Q: What does GGA-PBEsol give for ordered CsK0.5Rb0.5PtC2 [#8] (-3% biaxial strain parallel to (010), zero out-of-plane strain)?
A: The frequency of the lowest Γ-point optical mode (negative values denote imaginary frequencies) is -26.48 1/cm.